Relaxed structures from a DFT study of these cases:
- (1-ethyl-1,4-cyclohexadiene)(ethylbenzene)ruthenium adsorbed on α-cristobalite SiO2(101) with 4.9 single silanols per nm²
- the reaction O-H* + Ru(PhEt)(Et-chd) → O-Ru(PhEt)(Et-chd·H)* (Ru(PhEt)(Et-chd) = (1-ethyl-1,4-cyclohexadiene)(ethylbenzene)ruthenium) on α-cristobalite SiO2(101) with 4.9 single silanols per nm²
- the reaction O-H* + Ru(PhEt)(Et-chd) → O-Ru(Et-chd)(PhEt·H)* (Ru(PhEt)(Et-chd) = (1-ethyl-1,4-cyclohexadiene)(ethylbenzene)ruthenium) on α-cristobalite SiO2(101) with 4.9 single silanols per nm²
- the reaction Ru(PhEt)(Et-chd) → Ru(PhEt)* + Et-chd (with further changes of bonds; Ru(PhEt)(Et-chd) = (1-ethyl-1,4-cyclohexadiene)(ethylbenzene)ruthenium) on α-cristobalite SiO2(101) with 4.9 single silanols per nm²

They can include metastable forms and reference structures, such as a clean host or a free molecule. Learned potentials proposed many of the starting structures, and made any amorphous part.

A slab (H16O64Si32), relaxed in r2SCAN+rVV10 with the first 40 atoms held:
112
Lattice="12.8567 0 0 -2.0524 12.6918 0 0 0 30" pbc="T T F"
H 7.08 2.814 6
H 3.353 5.987 6
H -0.375 9.16 6
H 8.755 12.333 6
H 1.73 0.184 6.474
H 10.859 3.357 6.474
H 7.132 6.53 6.474
H 3.405 9.703 6.474
O 5.86 1.102 7.332
O 2.133 4.275 7.332
O 11.262 7.448 7.332
O 7.535 10.621 7.332
Si 6.589 2.542 7.355
Si 2.862 5.715 7.355
Si -0.866 8.888 7.355
Si 8.264 12.061 7.355
Si 2.254 0.294 7.843
O 9.266 0.518 7.774
Si 11.383 3.467 7.843
O 5.539 3.691 7.774
Si 7.656 6.64 7.843
O 1.812 6.864 7.774
Si 3.929 9.813 7.843
O 10.942 10.037 7.774
O 0 2.816 7.898
O 9.129 5.989 7.898
O 5.402 9.162 7.898
O 1.675 12.335 7.898
Si 5.232 0.017 8.345
O 2.383 1.84 8.29
Si 1.505 3.19 8.345
O 11.512 5.013 8.29
Si 10.634 6.363 8.345
O 7.785 8.186 8.29
Si 6.907 9.536 8.345
O 4.058 11.358 8.29
O 7.806 2.577 8.414
O 4.078 5.75 8.414
O 0.351 8.923 8.414
O 9.48 12.096 8.414
Si 9.101 1.717 8.849
O 10.409 2.668 8.866
Si 5.378 4.893 8.851
O 6.681 5.848 8.865
Si 1.649 8.066 8.855
O 2.954 9.019 8.864
Si 10.779 11.24 8.852
O -0.774 12.194 8.865
O 5.263 0.658 9.822
O 1.553 3.802 9.838
O 10.647 6.994 9.831
O 6.944 10.171 9.825
O 8.867 1.129 10.334
O 5.186 4.322 10.349
O 1.444 7.515 10.361
O 10.582 10.687 10.356
Si 4.626 0.387 11.272
O 0.113 2.147 11.281
Si 0.914 3.555 11.293
O 9.277 5.305 11.293
Si 10.026 6.74 11.3
O 5.497 8.511 11.259
Si 6.304 9.915 11.278
O 1.798 11.658 11.25
O 3.587 1.573 11.626
O -0.096 4.764 11.625
O 5.284 11.12 11.619
O 9.001 7.931 11.666
Si 9.404 1.304 11.849
Si 5.708 4.518 11.87
Si 1.961 7.682 11.888
Si 11.092 10.859 11.882
O 10.874 0.646 11.978
O 3.436 7.052 12.049
O 7.173 3.878 12.061
O -0.285 10.242 12.055
O 9.549 2.86 12.247
Si 12.383 1.083 12.344
O 5.816 6.075 12.277
O 2.083 9.238 12.325
O -1.652 12.416 12.327
O 5.797 0.413 12.383
O 2.074 3.544 12.424
Si 8.712 4.24 12.382
O 11.218 6.761 12.392
Si 4.971 7.446 12.365
O 7.467 9.914 12.394
Si 1.251 10.618 12.372
O 8.399 0.522 12.848
Si 3.421 2.712 12.76
O 4.668 3.733 12.831
Si -0.332 5.889 12.769
Si 8.796 9.077 12.802
O 10.07 10.072 12.844
Si 5.059 12.24 12.767
O 0.941 6.884 12.854
O 12.484 1.841 13.79
O 8.82 4.845 13.88
O 5.224 8.034 13.86
O 1.508 11.259 13.851
H 5.022 8.958 14.043
H 1.203 12.16 14.013
O 3.282 1.898 14.167
H 9.691 5.092 14.209
O -0.646 5.157 14.187
O 4.803 11.508 14.198
H -0.383 4.233 14.257
O 8.644 8.458 14.284
H 7.836 7.969 14.47
H 3.875 11.464 14.456
H 12.255 1.333 14.572
H 3.472 2.367 14.982

A slab (H16O64Si32), relaxed in r2SCAN+rVV10 with the first 40 atoms held:
112
Lattice="12.8567 0 0 -2.0524 12.6918 0 0 0 30" pbc="T T F"
H 7.08 2.814 6
H 3.353 5.987 6
H -0.375 9.16 6
H 8.755 12.333 6
H 1.73 0.184 6.474
H 10.859 3.357 6.474
H 7.132 6.53 6.474
H 3.405 9.703 6.474
O 5.86 1.102 7.332
O 2.133 4.275 7.332
O 11.262 7.448 7.332
O 7.535 10.621 7.332
Si 6.589 2.542 7.355
Si 2.862 5.715 7.355
Si -0.866 8.888 7.355
Si 8.264 12.061 7.355
Si 2.254 0.294 7.843
O 9.266 0.518 7.774
Si 11.383 3.467 7.843
O 5.539 3.691 7.774
Si 7.656 6.64 7.843
O 1.812 6.864 7.774
Si 3.929 9.813 7.843
O 10.942 10.037 7.774
O 0 2.816 7.898
O 9.129 5.989 7.898
O 5.402 9.162 7.898
O 1.675 12.335 7.898
Si 5.232 0.017 8.345
O 2.383 1.84 8.29
Si 1.505 3.19 8.345
O 11.512 5.013 8.29
Si 10.634 6.363 8.345
O 7.785 8.186 8.29
Si 6.907 9.536 8.345
O 4.058 11.358 8.29
O 7.806 2.577 8.414
O 4.078 5.75 8.414
O 0.351 8.923 8.414
O 9.48 12.096 8.414
Si 10.779 11.239 8.85
Si 9.102 1.718 8.851
O 10.409 2.67 8.866
Si 5.378 4.892 8.854
O 6.681 5.847 8.864
Si 1.65 8.067 8.854
O 2.953 9.02 8.864
O -0.775 12.195 8.864
O 5.272 0.655 9.823
O 1.535 3.81 9.835
O 10.64 6.998 9.829
O 6.944 10.17 9.824
O 8.892 1.131 10.34
O 10.58 10.676 10.349
O 5.181 4.325 10.354
O 1.446 7.516 10.358
Si 4.617 0.411 11.269
O 0.099 2.173 11.307
Si 0.892 3.587 11.291
O 9.262 5.326 11.302
Si 10.009 6.763 11.295
O 5.491 8.52 11.266
Si 6.295 9.927 11.276
O 1.761 11.696 11.254
O 3.607 1.626 11.598
O -0.115 4.798 11.624
O 8.985 7.958 11.65
O 5.278 11.14 11.599
Si 9.397 1.322 11.865
Si 5.693 4.517 11.881
Si 1.959 7.703 11.884
Si 11.089 10.859 11.873
O 10.869 0.673 12.05
O 7.163 3.886 12.068
O 3.429 7.068 12.062
O -0.293 10.238 12.059
O 9.539 2.88 12.252
O 5.799 6.077 12.283
O 2.085 9.263 12.301
O -1.646 12.424 12.287
O 5.774 0.411 12.397
Si 12.394 1.089 12.36
O 2.054 3.587 12.418
Si 8.699 4.259 12.391
O 11.201 6.8 12.387
Si 4.967 7.454 12.374
O 7.454 9.936 12.397
Si 1.241 10.635 12.369
O 8.377 0.54 12.846
Si 3.391 2.735 12.758
O 4.661 3.723 12.843
Si -0.35 5.932 12.763
Si 8.784 9.096 12.797
O 10.057 10.092 12.841
Si 5.046 12.244 12.761
O 0.928 6.917 12.85
O -0.284 1.796 13.833
O 8.808 4.862 13.888
O 5.229 8.045 13.865
O 1.499 11.263 13.852
H 5.03 8.971 14.047
H 1.24 12.179 14.01
O 3.167 1.948 14.17
H 9.674 5.132 14.211
O -0.684 5.217 14.186
O 4.814 11.482 14.18
H -0.335 4.331 14.319
O 8.637 8.464 14.274
H 7.822 7.99 14.467
H 3.9 11.475 14.485
H 12.118 1.368 14.564
H 2.294 2.059 14.557

A slab (C16H38O64RuSi32), relaxed in r2SCAN+rVV10 with the first 40 atoms held:
151
Lattice="12.8567 0 0 -2.0524 12.6918 0 0 0 30" pbc="T T F"
H 7.08 2.814 6
H 3.353 5.987 6
H -0.375 9.16 6
H 8.755 12.333 6
H 1.73 0.184 6.474
H 10.859 3.357 6.474
H 7.132 6.53 6.474
H 3.405 9.703 6.474
O 5.86 1.102 7.332
O 2.133 4.275 7.332
O 11.262 7.448 7.332
O 7.535 10.621 7.332
Si 6.589 2.542 7.355
Si 2.862 5.715 7.355
Si -0.866 8.888 7.355
Si 8.264 12.061 7.355
Si 2.254 0.294 7.843
O 9.266 0.518 7.774
Si 11.383 3.467 7.843
O 5.539 3.691 7.774
Si 7.656 6.64 7.843
O 1.812 6.864 7.774
Si 3.929 9.813 7.843
O 10.942 10.037 7.774
O 0 2.816 7.898
O 9.129 5.989 7.898
O 5.402 9.162 7.898
O 1.675 12.335 7.898
Si 5.232 0.017 8.345
O 2.383 1.84 8.29
Si 1.505 3.19 8.345
O 11.512 5.013 8.29
Si 10.634 6.363 8.345
O 7.785 8.186 8.29
Si 6.907 9.536 8.345
O 4.058 11.358 8.29
O 7.806 2.577 8.414
O 4.078 5.75 8.414
O 0.351 8.923 8.414
O 9.48 12.096 8.414
Si 9.108 1.722 8.845
Si 10.771 11.239 8.849
O 10.41 2.677 8.864
Si 5.378 4.895 8.857
O 6.684 5.845 8.864
Si 1.649 8.064 8.858
O 2.952 9.019 8.865
O -0.773 12.184 8.868
O 1.535 3.821 9.824
O 10.709 6.992 9.822
O 6.92 10.184 9.819
O 5.268 0.588 9.863
O 8.918 1.164 10.341
O 10.479 10.693 10.341
O 5.187 4.364 10.374
O 1.457 7.493 10.36
O 9.269 5.287 11.22
O 5.513 8.482 11.234
O 0.18 2.071 11.256
Si 0.912 3.519 11.272
Si 10.053 6.703 11.256
Si 6.289 9.91 11.274
O 1.798 11.633 11.35
Si 4.686 0.333 11.353
O -0.152 4.675 11.639
O 9.015 7.888 11.578
O 3.676 1.557 11.698
O 5.292 11.09 11.695
O -0.329 10.137 11.841
Si 11.058 10.788 11.845
Si 9.427 1.333 11.863
Si 5.704 4.534 11.901
Si 1.953 7.638 11.897
O 10.907 0.7 12.041
O 7.182 3.907 12.072
O 3.445 7.056 12.081
O 9.568 2.89 12.308
Si 12.448 1.04 12.366
O 2.099 3.566 12.363
Si 8.728 4.264 12.358
O 5.812 6.085 12.362
O 11.205 6.704 12.389
Si 4.976 7.472 12.385
O 2.014 9.183 12.369
O 7.498 9.871 12.35
Si 1.149 10.545 12.358
O -1.659 12.327 12.352
O 5.826 0.311 12.493
Si 8.792 8.994 12.734
O 8.396 0.576 12.817
Si 3.419 2.726 12.784
Si -0.347 5.824 12.768
O 0.953 6.775 12.835
O 10.086 9.958 12.842
O 4.694 3.716 12.865
Si 5.13 12.175 12.921
O 9.005 4.908 13.836
O 5.235 8.16 13.844
O -0.163 1.688 13.85
O 1.096 11.094 13.883
H 12.414 2.603 13.981
H 8.725 5.821 13.989
H 5.011 9.098 13.968
H 0.799 11.998 14.02
O 8.52 8.207 14.141
O -0.613 5.092 14.203
O 3.131 2.081 14.251
O 5.112 11.455 14.323
H 11.31 5.077 14.448
H 7.592 8.228 14.411
H 7.588 10.881 14.355
H 2.198 2.069 14.491
H 2.775 12.485 14.723
H 9.56 0.603 14.755
H 6.074 1.863 15.211
C 7.835 11.151 15.375
H 8.892 10.899 15.557
C 7.524 12.611 15.592
C 4.884 0.05 15.774
C 5.943 1.096 15.969
H 3.885 0.396 16.08
H 6.404 9.544 16.113
H 3.001 10.556 16.203
H 11.737 1.972 16.345
H 9.26 2.453 16.331
C 6.881 10.491 16.344
Ru 5.483 12.166 16.381
C 3.296 11.542 16.544
C 9.574 0.419 16.886
C 9.722 1.888 17.146
C 6.521 1.283 17.216
C 11.206 2.256 17.255
H 7.097 2.178 17.427
H 11.33 3.328 17.411
C 6.861 11.008 17.642
C 3.874 11.676 17.797
H 8.888 11.781 17.965
C 7.837 12.111 17.979
H 11.679 1.738 18.092
H 9.216 2.174 18.073
C 6.545 0.226 18.18
H 6.368 10.467 18.442
H 4.001 10.816 18.447
H 7.637 12.533 18.965
C 7.031 0.447 19.579
H 7.826 1.197 19.581
H 5.409 12.213 19.971
H 5.461 1.843 20.127
H 5.093 0.165 20.519
C 5.891 0.909 20.491
H 6.244 1.069 21.51

A slab (H16O64Si32), relaxed in r2SCAN+rVV10 with the first 40 atoms held:
112
Lattice="12.8567 0 0 -2.0524 12.6918 0 0 0 30" pbc="T T F"
H 7.08 2.814 6
H 3.353 5.987 6
H -0.375 9.16 6
H 8.755 12.333 6
H 1.73 0.184 6.474
H 10.859 3.357 6.474
H 7.132 6.53 6.474
H 3.405 9.703 6.474
O 5.86 1.102 7.332
O 2.133 4.275 7.332
O 11.262 7.448 7.332
O 7.535 10.621 7.332
Si 6.589 2.542 7.355
Si 2.862 5.715 7.355
Si -0.866 8.888 7.355
Si 8.264 12.061 7.355
Si 2.254 0.294 7.843
O 9.266 0.518 7.774
Si 11.383 3.467 7.843
O 5.539 3.691 7.774
Si 7.656 6.64 7.843
O 1.812 6.864 7.774
Si 3.929 9.813 7.843
O 10.942 10.037 7.774
O 0 2.816 7.898
O 9.129 5.989 7.898
O 5.402 9.162 7.898
O 1.675 12.335 7.898
Si 5.232 0.017 8.345
O 2.383 1.84 8.29
Si 1.505 3.19 8.345
O 11.512 5.013 8.29
Si 10.634 6.363 8.345
O 7.785 8.186 8.29
Si 6.907 9.536 8.345
O 4.058 11.358 8.29
O 7.806 2.577 8.414
O 4.078 5.75 8.414
O 0.351 8.923 8.414
O 9.48 12.096 8.414
Si 10.78 11.239 8.849
Si 9.107 1.72 8.851
O 10.408 2.676 8.864
Si 5.375 4.891 8.857
O 6.679 5.845 8.864
Si 1.647 8.065 8.853
O 2.953 9.016 8.865
O -0.774 12.193 8.864
O 5.275 0.641 9.832
O 1.54 3.839 9.819
O 10.64 7.001 9.826
O 6.932 10.151 9.837
O 8.93 1.141 10.35
O 10.581 10.669 10.345
O 5.172 4.324 10.357
O 1.415 7.514 10.353
O 0.1 2.152 11.211
O 1.799 11.618 11.22
Si 4.614 0.355 11.269
Si 0.88 3.572 11.26
O 9.206 5.349 11.27
Si 9.995 6.764 11.284
O 5.488 8.49 11.288
Si 6.293 9.896 11.292
O 3.579 1.543 11.617
O -0.143 4.765 11.613
O 8.989 7.975 11.639
O 5.271 11.108 11.628
Si 9.428 1.364 11.875
Si 5.66 4.492 11.894
Si 1.931 7.664 11.88
Si 11.088 10.876 11.868
O 3.401 7.025 12.018
O 10.897 0.747 12.122
O 7.138 3.881 12.085
O -0.3 10.235 12.064
O -1.622 12.44 12.247
O 9.532 2.926 12.25
O 5.759 6.047 12.323
O 2.072 9.219 12.325
O 5.764 0.352 12.411
Si 12.446 1.121 12.358
O 2.047 3.565 12.379
Si 8.67 4.289 12.379
O 11.178 6.769 12.384
Si 4.924 7.424 12.379
O 7.446 9.918 12.422
Si 1.236 10.601 12.357
Si 3.352 2.683 12.748
O 8.381 0.576 12.831
O 4.632 3.665 12.835
Si -0.378 5.889 12.759
O 0.904 6.874 12.846
Si 8.799 9.099 12.798
O 10.046 10.125 12.838
Si 5.078 12.252 12.754
O -0.19 1.813 13.818
O 1.394 11.336 13.81
O 8.796 4.928 13.864
O 5.112 8.022 13.877
H 4.909 8.949 14.034
H 0.717 1.791 14.156
O 2.991 1.954 14.161
H 9.683 5.097 14.203
O -0.722 5.169 14.175
O 4.855 11.518 14.2
H 3.267 1.034 14.252
H -0.425 4.261 14.297
O 8.692 8.453 14.273
H 2.221 11.188 14.278
H 8.042 7.76 14.415
H 5.521 11.667 14.874

A slab (C16H38O64RuSi32), relaxed in r2SCAN+rVV10 with the first 40 atoms held:
151
Lattice="12.8567 0 0 -2.0524 12.6918 0 0 0 30" pbc="T T F"
H 7.08 2.814 6
H 3.353 5.987 6
H -0.375 9.16 6
H 8.755 12.333 6
H 1.73 0.184 6.474
H 10.859 3.357 6.474
H 7.132 6.53 6.474
H 3.405 9.703 6.474
O 5.86 1.102 7.332
O 2.133 4.275 7.332
O 11.262 7.448 7.332
O 7.535 10.621 7.332
Si 6.589 2.542 7.355
Si 2.862 5.715 7.355
Si -0.866 8.888 7.355
Si 8.264 12.061 7.355
Si 2.254 0.294 7.843
O 9.266 0.518 7.774
Si 11.383 3.467 7.843
O 5.539 3.691 7.774
Si 7.656 6.64 7.843
O 1.812 6.864 7.774
Si 3.929 9.813 7.843
O 10.942 10.037 7.774
O 0 2.816 7.898
O 9.129 5.989 7.898
O 5.402 9.162 7.898
O 1.675 12.335 7.898
Si 5.232 0.017 8.345
O 2.383 1.84 8.29
Si 1.505 3.19 8.345
O 11.512 5.013 8.29
Si 10.634 6.363 8.345
O 7.785 8.186 8.29
Si 6.907 9.536 8.345
O 4.058 11.358 8.29
O 7.806 2.577 8.414
O 4.078 5.75 8.414
O 0.351 8.923 8.414
O 9.48 12.096 8.414
Si 9.106 1.72 8.841
Si 1.648 8.063 8.845
O 10.409 2.674 8.865
Si 5.379 4.894 8.855
O 6.682 5.847 8.864
O 2.951 9.017 8.866
Si 10.783 11.239 8.851
O -0.777 12.201 8.863
O 5.251 0.64 9.841
O 1.511 3.835 9.817
O 10.677 6.989 9.828
O 6.901 10.184 9.828
O 8.905 1.119 10.318
O 1.426 7.447 10.32
O 5.202 4.338 10.365
O 10.628 10.66 10.352
O 5.487 8.507 11.249
Si 4.646 0.401 11.322
O 0.129 2.176 11.326
Si 0.889 3.605 11.278
O 9.272 5.337 11.307
Si 10.036 6.761 11.286
Si 6.28 9.923 11.296
O 1.781 11.688 11.301
O -0.142 4.791 11.631
O 9.016 7.965 11.596
O 3.632 1.617 11.684
O 5.276 11.098 11.744
Si 9.415 1.328 11.833
Si 1.98 7.641 11.826
Si 5.723 4.533 11.888
Si -1.728 10.851 11.88
O 10.884 0.669 12.029
O 3.442 6.984 11.985
O 7.188 3.89 12.093
O -0.26 10.233 12.129
O 9.588 2.892 12.2
O 2.139 9.209 12.168
O 2.092 3.661 12.347
O 5.837 6.091 12.305
Si 4.952 7.442 12.346
O -1.628 12.419 12.274
O 5.801 0.378 12.446
Si 12.407 1.078 12.355
Si 8.733 4.251 12.384
O 11.209 6.806 12.4
O 7.475 9.884 12.383
Si 1.297 10.574 12.373
O 8.379 0.605 12.811
Si 3.394 2.797 12.77
Si -0.341 5.934 12.765
O 0.953 6.9 12.834
Si 8.82 9.074 12.763
O 10.079 10.084 12.834
O 4.696 3.748 12.864
Si 5.089 12.241 12.909
O -0.279 1.753 13.846
O 5.113 8.064 13.841
O 8.873 4.814 13.901
O 1.553 11.101 13.893
H 4.915 8.999 13.98
H 7.655 11.438 14.093
H 9.749 5.101 14.183
O -0.675 5.24 14.201
O 8.707 8.392 14.226
H 2.483 11.092 14.16
O 3.101 2.22 14.259
H 2.21 1.878 14.389
H -0.238 4.404 14.386
H 7.889 7.925 14.421
O 4.957 11.598 14.355
H 12.1 1.31 14.555
H 4.666 0.482 14.652
H 5.949 2.598 14.834
H 9.567 1.057 14.954
C 7.805 11.547 15.163
H 6.433 9.87 15.266
H 8.889 11.476 15.332
C 9.387 0.213 15.617
C 5.161 0.72 15.579
C 5.913 1.9 15.658
C 7.066 10.438 15.944
Ru 7.248 0.053 16.17
H 7.784 9.737 16.387
H 2.453 11.569 16.521
C 3.028 12.479 16.644
C 6.695 2.076 16.816
H 9.539 2.598 16.775
H 7.359 2.927 16.889
C 9.277 0.487 16.99
C 6.249 11.098 17.026
H 11.795 1.52 17.066
C 9.69 1.825 17.533
H 5.602 10.413 17.577
C 5.772 0.026 17.856
C 6.573 1.186 17.93
C 11.171 1.785 17.924
C 7.174 11.958 17.881
H 8.163 11.504 18.074
H 11.502 2.757 18.293
H 9.107 2.108 18.415
H 11.355 1.044 18.704
H 3.435 10.772 18.654
H 7.152 1.366 18.828
H 6.739 12.215 18.851
C 3.574 11.791 19.022
H 1.457 12.167 19.328
H 4.494 11.797 19.612
C 2.387 12.194 19.899
H 4.565 0.515 20.285
H 2.286 11.515 20.747

A slab (C8H26O64RuSi32, net moment 2 μB), relaxed in r2SCAN+rVV10 with the first 40 atoms held:
131
Lattice="12.8567 0 0 -2.0524 12.6918 0 0 0 30" pbc="T T F"
H 7.08 2.814 6
H 3.353 5.987 6
H -0.375 9.16 6
H 8.755 12.333 6
H 1.73 0.184 6.474
H 10.859 3.357 6.474
H 7.132 6.53 6.474
H 3.405 9.703 6.474
O 5.86 1.102 7.332
O 2.133 4.275 7.332
O 11.262 7.448 7.332
O 7.535 10.621 7.332
Si 6.589 2.542 7.355
Si 2.862 5.715 7.355
Si -0.866 8.888 7.355
Si 8.264 12.061 7.355
Si 2.254 0.294 7.843
O 9.266 0.518 7.774
Si 11.383 3.467 7.843
O 5.539 3.691 7.774
Si 7.656 6.64 7.843
O 1.812 6.864 7.774
Si 3.929 9.813 7.843
O 10.942 10.037 7.774
O 0 2.816 7.898
O 9.129 5.989 7.898
O 5.402 9.162 7.898
O 1.675 12.335 7.898
Si 5.232 0.017 8.345
O 2.383 1.84 8.29
Si 1.505 3.19 8.345
O 11.512 5.013 8.29
Si 10.634 6.363 8.345
O 7.785 8.186 8.29
Si 6.907 9.536 8.345
O 4.058 11.358 8.29
O 7.806 2.577 8.414
O 4.078 5.75 8.414
O 0.351 8.923 8.414
O 9.48 12.096 8.414
Si 9.108 1.72 8.851
O 10.408 2.677 8.863
Si 5.378 4.894 8.856
O 6.681 5.847 8.863
Si 1.649 8.066 8.854
O 2.953 9.02 8.865
Si 10.775 11.237 8.851
O -0.774 12.188 8.866
O 5.242 0.618 9.846
O 1.527 3.823 9.828
O 10.661 7.006 9.822
O 6.949 10.181 9.818
O 8.931 1.146 10.349
O 10.535 10.657 10.338
O 5.191 4.35 10.367
O 1.449 7.506 10.357
O 0.103 2.133 11.247
O 9.215 5.326 11.226
O 5.475 8.5 11.194
Si 6.262 9.915 11.245
Si 4.589 0.393 11.304
Si 0.866 3.562 11.273
Si 9.991 6.747 11.261
O 1.701 11.697 11.305
O 3.614 1.634 11.641
O -0.166 4.757 11.612
O 8.962 7.944 11.597
O 5.231 11.117 11.563
Si 9.405 1.352 11.885
Si 5.668 4.557 11.903
Si 1.919 7.693 11.895
Si 11.033 10.832 11.866
O -0.361 10.175 12.033
O 10.877 0.746 12.14
O 7.139 3.944 12.137
O 3.402 7.102 12.114
O 9.507 2.916 12.271
O 5.78 6.121 12.306
O 2.015 9.251 12.322
O -1.671 12.391 12.262
O 5.756 0.371 12.427
Si 12.432 1.093 12.381
O 2.025 3.595 12.4
Si 8.689 4.302 12.377
O 11.153 6.765 12.385
Si 4.942 7.497 12.358
O 7.404 9.924 12.388
Si 1.153 10.617 12.381
Si 8.723 9.059 12.75
Si 5.051 12.226 12.729
O 8.347 0.553 12.807
Si 3.361 2.763 12.776
Si -0.394 5.89 12.75
O 0.886 6.877 12.835
O 9.99 10.062 12.836
O 4.619 3.774 12.851
O -0.196 1.763 13.847
O 8.918 5.01 13.828
O 5.125 8.267 13.79
O 1.301 11.342 13.828
H 4.902 10.438 14.091
O 4.886 11.406 14.138
H 0.7 1.705 14.206
O 3.01 2.082 14.209
H 9.803 4.915 14.207
O -0.756 5.19 14.174
H 6.001 8.215 14.198
O 8.385 8.324 14.161
H 8.71 7.425 14.284
H -0.348 4.345 14.39
H 3.579 1.377 14.534
H 1.367 10.803 14.619
H 9.921 2.19 14.881
H 8.56 12.543 15.015
C 9.678 2.26 15.946
C 7.95 12.429 15.907
H 8.775 2.873 16.027
H 8.163 10.27 15.967
Ru 5.7 12.148 16.094
H 10.998 3.956 16.332
C 7.723 11.139 16.444
C 9.397 0.886 16.481
H 11.757 2.37 16.557
C 10.832 2.936 16.689
C 8.572 0.716 17.635
C 6.892 10.973 17.577
H 10.625 2.99 17.759
H 6.707 9.985 17.979
H 8.101 1.583 18.086
C 6.284 12.113 18.174
H 5.636 11.996 19.033

A slab (C8H26O64RuSi32, net moment 2 μB), relaxed in r2SCAN+rVV10 with the first 40 atoms held:
131
Lattice="12.8567 0 0 -2.0524 12.6918 0 0 0 30" pbc="T T F"
H 7.08 2.814 6
H 3.353 5.987 6
H -0.375 9.16 6
H 8.755 12.333 6
H 1.73 0.184 6.474
H 10.859 3.357 6.474
H 7.132 6.53 6.474
H 3.405 9.703 6.474
O 5.86 1.102 7.332
O 2.133 4.275 7.332
O 11.262 7.448 7.332
O 7.535 10.621 7.332
Si 6.589 2.542 7.355
Si 2.862 5.715 7.355
Si -0.866 8.888 7.355
Si 8.264 12.061 7.355
Si 2.254 0.294 7.843
O 9.266 0.518 7.774
Si 11.383 3.467 7.843
O 5.539 3.691 7.774
Si 7.656 6.64 7.843
O 1.812 6.864 7.774
Si 3.929 9.813 7.843
O 10.942 10.037 7.774
O 0 2.816 7.898
O 9.129 5.989 7.898
O 5.402 9.162 7.898
O 1.675 12.335 7.898
Si 5.232 0.017 8.345
O 2.383 1.84 8.29
Si 1.505 3.19 8.345
O 11.512 5.013 8.29
Si 10.634 6.363 8.345
O 7.785 8.186 8.29
Si 6.907 9.536 8.345
O 4.058 11.358 8.29
O 7.806 2.577 8.414
O 4.078 5.75 8.414
O 0.351 8.923 8.414
O 9.48 12.096 8.414
Si 10.776 11.237 8.85
Si 9.108 1.72 8.853
O 10.408 2.676 8.864
Si 5.38 4.894 8.852
O 6.681 5.85 8.862
Si 1.65 8.065 8.854
O 2.953 9.02 8.865
O -0.774 12.188 8.867
O 5.224 0.648 9.828
O 1.543 3.821 9.829
O 10.671 7.006 9.821
O 6.917 10.182 9.825
O 10.54 10.652 10.336
O 8.937 1.148 10.356
O 5.205 4.329 10.353
O 1.455 7.494 10.354
O 0.14 2.109 11.236
O 9.239 5.309 11.216
O 5.5 8.492 11.24
Si 4.599 0.407 11.295
Si 0.894 3.543 11.276
Si 10.011 6.732 11.261
Si 6.281 9.911 11.279
O 1.782 11.67 11.305
O -0.151 4.731 11.614
O 8.978 7.92 11.61
O 3.586 1.602 11.665
O 5.254 11.096 11.671
Si 9.445 1.349 11.883
Si 5.69 4.528 11.886
Si 1.94 7.668 11.889
Si 11.068 10.814 11.856
O -0.319 10.164 11.993
O 10.915 0.735 12.117
O 7.165 3.916 12.12
O 3.421 7.066 12.099
O 9.548 2.911 12.277
O 5.808 6.091 12.287
O 2.045 9.223 12.319
O -1.64 12.368 12.264
O 5.819 0.453 12.353
Si 12.469 1.074 12.374
O 2.038 3.573 12.415
Si 8.712 4.287 12.365
O 11.173 6.743 12.386
Si 4.958 7.459 12.372
O 7.457 9.925 12.386
Si 1.194 10.597 12.365
Si -0.372 5.866 12.747
Si 5.069 12.287 12.749
O 8.409 0.555 12.836
Si 3.375 2.741 12.807
O 4.64 3.748 12.824
O 0.907 6.854 12.832
Si 8.762 9.045 12.756
O 10.046 10.026 12.835
O -0.157 1.746 13.84
O 8.93 4.991 13.823
O 5.118 8.167 13.834
O 1.339 11.332 13.802
H 0.741 1.686 14.194
H 9.834 4.949 14.167
O -0.734 5.165 14.173
H 6.015 8.191 14.193
O 8.412 8.328 14.174
O 4.809 11.634 14.233
O 3.063 2.109 14.261
H 8.718 7.422 14.298
H 4.622 10.689 14.287
H -0.33 4.311 14.361
H 1.196 10.868 14.629
H 3.768 1.584 14.711
H 6.687 3.757 14.878
H 5.025 3.93 15.416
Ru 5.83 0.371 15.686
C 6.046 3.758 15.764
H 8.257 2.186 16.101
H 6.397 5.858 16.19
C 6.126 2.417 16.434
C 7.377 1.755 16.567
C 6.474 4.893 16.696
C 4.971 1.825 17.034
H 4.016 2.334 16.963
H 7.509 4.761 17.019
H 8.424 0.011 17.308
C 7.474 0.53 17.267
H 5.846 4.926 17.589
C 5.07 0.585 17.726
C 4.276 12.633 17.85
H 4.186 0.138 18.163
H 4.353 11.685 18.368
